At the MACE-MPA-0+D3(BJ) (machine-learned potential) level, CdAl$_{2}$GeO$_{6}$ [P$\bar{3}$m1] shows a bulk modulus of 127 GPa. According to SevenNet-l3i5 (machine-learned potential), Hf$_{3}$Ti$_{3}$Ru$_{4}$Ir$_{2}$ [P4/mmm] has a bulk modulus of 221 GPa. At the PBEsol level, B6Bi [R-3m] shows a bulk modulus of 153 GPa. At the PBEsol level, VAu$_{3}$ [Pm$\bar{3}$m] shows a bulk modulus of 162 GPa. At the PBEsol level, Pd$_{3}$Ni$_{3}$GeSi$_{5}$ [P4mm] shows a bulk modulus of 175 GPa. At the PET-OMat-S+D3(BJ) (machine-learned potential) level, GaAlSe$_{3}$ [Cmc2$_{1}$] shows a bulk modulus of 38 GPa. According to PET-OMat-S (machine-learned potential), WCo$_{4}$ [I4/m] has a bulk modulus of 213 GPa. At the HISS level, MgTiF6 [R-3] (remark: doubtful: the cell may not be fully relaxed) shows a bulk modulus of 43 GPa.